First-principles data

Q: What does PBEsol ΔSCF on r2SCAN+rVV10 geometries give for a surface Zn atom (bonded to H and 3 O; 1.2 Å below the adsorbate-free surface's top heavy atom) beside reacted trisilylamine (split into H8NSi3 (on O and Zn) and H (on Zn)) on hydroxylated wurtzite ZnO(0001), with 5.6 bridging OH per nm² (coverage 0.92 per nm²) (remark: its lab check passed, but had no case like this; the slab has an unscreened polarization field; the slab's own field lowers the top's lines by roughly 0.2 eV against the substrate's; other products may be lower)?
A: The Zn 2p3/2 binding energy shift relative to the substrate peak is 0.00 eV.